DFT results

crystal, symmetry, system, method, remark, energy of substitution [eV]
Sc₂VAlO₆, R3, "Zn dopant on an Al site, 1/4 substitution", optPBE-vdW, doubtful: it includes the strain energy of another functional's geometry, 3.37
Sc3Zn8Al, R3m, "Sn substituting for Al, 1 in 4", HSE06 hybrid DFT, -, 0.20